Computed values

r2SCAN+rVV10 run on In3Te [I4/mmm] finished: D(EF) with spin-orbit interaction = 0.32 per eV per atom
r2SCAN meta-GGA run on Ta4NbMo3 [Pmmm] finished: D(EF) with spin-orbit interaction = 0.92 per eV per atom